{"compound": "Ag3PtF7", "space_group": "Cm", "system": "neutral Pt interstitial, 33-atom cell, from the pure elements", "method": "BLYP", "remark": "doubtful: it includes the strain energy of another functional's geometry", "formation energy [eV]": 1.99}
{"compound": "Ti3Ta2NbRu6", "space_group": "I4/mmm", "system": "neutral Nb-on-Ta antisite, 24-atom cell, from the pure elements", "method": "GGA-PBEsol", "formation energy [eV]": 0.29}
{"compound": "W2Si", "space_group": "I4/mcm", "system": "neutral W vacancy, 24-atom cell, Si-rich", "method": "r2SCAN meta-GGA", "formation energy [eV]": 1.60}
{"compound": "Al5Mn", "space_group": "P2_1/m", "system": "neutral Al vacancy (site 4 of 4), 36-atom host supercell, Al-rich regime", "method": "MS-PBEl", "remark": "doubtful: it includes the strain energy of another functional's geometry", "formation energy [eV]": 1.18}
{"compound": "WMoIrRh", "space_group": "Pmmm", "system": "neutral W vacancy, 32-atom cell, from the pure elements", "method": "r2SCAN meta-GGA", "formation energy [eV]": 3.04}
{"compound": "SnGaZn2Pd4", "space_group": "P4/mmm", "system": "neutral Pd vacancy, pure-element reservoirs, 32-atom supercell", "method": "MACE-MPA-0 (machine-learned potential)", "formation energy [eV]": 1.06}
{"compound": "Zn2BeSe2Te", "space_group": "P3m1", "system": "neutral Zn vacancy (next to 4 Se), pure-element reservoirs, 24-atom supercell", "method": "GGA-PBEsol", "formation energy [eV]": 2.82}
{"compound": "ordered Zr0.25Ti0.75Se2", "system": "neutral Ti vacancy in a sheet, pure-element reservoirs, 36-atom supercell", "method": "DFT-LDA", "remark": "doubtful: it includes the strain energy of another functional's geometry", "formation energy [eV]": 6.14}
{"compound": "CdO", "space_group": "P6_3mc", "system": "neutral interstitial H, 32-atom host supercell, O-rich regime", "method": "DFT-LDA", "remark": "doubtful: it includes the strain energy of another functional's geometry", "formation energy [eV]": -0.72}
{"compound": "Al7Ti", "space_group": "Fm-3m", "system": "neutral Al vacancy (next to 12 Al), 32-atom host supercell, Al-rich regime", "method": "GGA-PBEsol", "formation energy [eV]": 0.11}
{"compound": "Sn2ZrSe6", "space_group": "P-3m1", "system": "neutral interstitial Se, pure-element reservoirs, 36-atom supercell", "method": "rVV10", "formation energy [eV]": 1.45}
{"compound": "W5NbTa2", "space_group": "Pmm2", "system": "neutral W antisite on the Nb site, pure-element reservoirs, 32-atom supercell", "method": "PET-MAD-S 1.6 (machine-learned potential)", "formation energy [eV]": 0.14}
{"compound": "Zn2Cu9Zr", "space_group": "C2/m", "system": "neutral Zn antisite on the Cu site (site 3 of 3), pure-element reservoirs, 36-atom supercell", "method": "r2SCAN meta-GGA", "formation energy [eV]": -0.30}
{"compound": "CdK2CsF5", "space_group": "Immm", "system": "neutral F vacancy (next to 1 Cd), pure-element reservoirs, 36-atom supercell", "method": "r2SCAN meta-GGA", "formation energy [eV]": 5.60}
{"compound": "FeTiSi", "space_group": "Pnma", "system": "neutral Si vacancy, pure-element reservoirs, 24-atom supercell", "method": "BEEF-vdW", "remark": "doubtful: it includes the strain energy of another functional's geometry", "formation energy [eV]": 4.03}
{"compound": "In6P2As3Sb", "space_group": "P1", "system": "neutral Sb antisite on the As site (site 1 of 3), pure-element reservoirs, 24-atom supercell", "method": "HSE06 hybrid DFT", "formation energy [eV]": 0.50}